Computed values

With PBEsol, we obtain for HfGe2Si3N8 in Pm a Ge–neighbour distance averaged over the 4 closest atoms of 1.843 Å and a Hf–neighbour distance averaged over the 4 closest atoms of 1.976 Å. Calculations on triclinic Sn3Li4GeN4O4 in P1, #1 with PBEsol yield a Ge–neighbour distance averaged over the 4 closest atoms of 1.845 Å. With PBEsol, we obtain for monoclinic Si3SnGe2 in Cm, #8 a Ge–neighbour distance averaged over the 4 closest atoms of 2.467 Å and a Sn–neighbour distance averaged over the 4 closest atoms of 2.562 Å. With PBE, we obtain for monoclinic AlGaGeO5 in Pc, #7 a Ge–neighbour distance averaged over the 4 closest atoms of 1.772 Å. Calculations on monoclinic SnGeCSi5 in Cm, #8 with r2SCAN yield a Ge–neighbour distance averaged over the 4 closest atoms of 2.450 Å and a C–neighbour distance averaged over the 4 closest atoms of 2.044 Å. With PBE, we obtain for SiGeO4 in P63 (remark: doubtful) a Ge–neighbour distance averaged over the 4 closest atoms of 1.761 Å. Calculations on PbGe2Si3C3Sn3 in Cm with r2SCAN yield a Ge–neighbour distance averaged over the 4 closest atoms of 2.580 Å and a Pb–neighbour distance averaged over the 4 closest atoms of 2.748 Å. Calculations on triclinic Ga2Na2SiGe3O12 in P1, #1 with PBEsol yield a Ge–neighbour distance averaged over the 4 closest atoms of 1.758 Å. Calculations on monoclinic Mg2SiGeN4 in Pc, #7 with PBE yield a Ge–neighbour distance averaged over the 4 closest atoms of 1.889 Å and a Si–neighbour distance averaged over the 4 closest atoms of 1.771 Å. With PBEsol, we obtain for tetragonal InGe2NbO8 in I-4m2, #119 (remark: doubtful) a Ge–neighbour distance averaged over the 4 closest atoms of 1.754 Å. With PBE, we obtain for Si6GeC5 in Pm a Ge–neighbour distance averaged over the 4 closest atoms of 2.094 Å and a C–neighbour distance averaged over the 4 closest atoms of 1.906 Å. Calculations on monoclinic SnGeSi10 in Pm, #6 with PBEsol yield a Ge–neighbour distance averaged over the 4 closest atoms of 2.404 Å and a Sn–neighbour distance averaged over the 4 closest atoms of 2.526 Å.